DFT results

crystal; symmetry; case; theory; remark; result
hexagonal ordered Ga₀.₅Al₀.₅BN₂; P6̄m2; P = 2 GPa; PBE+D3(BJ); -; m_h* (harmonic average over directions) 0.558 m_0
Sc4InN5; Immm; +2.4% uniaxial strain along [001]; r²SCAN; -; "m_h* (harmonic average over directions) 0.466 m_0; ΔE vs. the undeformed cell 6.940 meV/atom; tension-positive uniaxial stress 8.040 GPa"
alpha-LiH2N; I-4; -; GGA-PBEsol; -; m_h* (harmonic average over directions) 3.887 m_0
hexagonal TiSiC₂; P6₃mc; ε_biax = +1.5% in the (0001) plane; LDA; -; m_h* (harmonic average over directions) 0.783 m_0
rhombohedral PbSnCe₂O₆; R3; -; GGA-PBE; doubtful; m_h* (harmonic average over directions) 1.983 m_0
monoclinic ordered Ga₀.₂₅Al₀.₇₅N; Pm; ε_biax = -1% in the (010) plane; r²SCAN; -; "m_h* (harmonic average over directions) 0.697 m_0; ΔE vs. the undeformed cell 2.830 meV/atom; half-trace of the in-plane stress tensor (compression negative) -4.270 GPa"
monoclinic ordered Si₂.₅Ge₀.₅N₄; Pm; ε_biax = -0.8% in the (100) plane; AM05; -; m_h* (harmonic average over directions) 1.035 m_0
orthorhombic ordered Mg₀.₇₅Zn₀.₂₅O; Pmmm; shear strain of +2.25% between the [001] and [100] directions; GGA-PBE; -; "m_h* (harmonic average over directions) 1.516 m_0; ΔE vs. the undeformed cell 1.054 meV/atom; shear component of the stress tensor 1.541 GPa"